Computed values

[HSE06] Ga4NP2Sb (Pmm2), Te substituting for Sb, 1 in 4: substitution energy = -0.23 eV